DFT results

Calculations on Cu2YLaSe4 (space group P3m1, no. 156) with r²SCAN yield an enthalpy of formation of -1.43 eV atom⁻¹.